DFT results

AgMg5Y6 (Cmmm) | DFT-r2SCAN | intraband plasma frequency 2.85 eV | RMS Fermi velocity 2.90 ×10⁵ m/s | product of resistivity and mean free path 19.2 ×10⁻¹⁶ Ω m² | smallest intraband plasma frequency 2.69 eV | largest principal value of ωp 2.97 eV | ρλ along the most favorable axis 17.5 ×10⁻¹⁶ Ω m²
Co6Ge2B (Amm2) | DFT-r2SCAN | heat of formation -0.03 eV atom⁻¹
Hf3SiO8 (I-42m) | GW (G0W0@r²SCAN) | calculated band gap 6.92 eV
CrCuK2Se4 (Fddd) | r²SCAN+rVV10 | cell volume per atom 26.3 Å³/atom
SnAlBa (P-6m2) | DFT-r2SCAN | incompressibility 41 GPa
SrIn2Ga2 (I4/mmm) | DFT-r2SCAN | bandwidth of hyperbolic dispersion 0.30 eV | mean imaginary dielectric constant ε₂ due to interband transitions at wavelengths of 800 to 2500 nm 28
Y2Pd5Ge3 (Cmc21) | DFT-r2SCAN | Bader volume averaged over Y sites 14.7 Å3 | Bader volume averaged over Pd sites 19.3 Å3 | Bader volume averaged over Ge sites 16.7 Å3
MgGeP (R-3m) | DFT-r2SCAN | R at λ = 450 nm 32 % | R at λ = 550 nm 28 % | R at λ = 633 nm 25 % | R at λ = 650 nm 25 %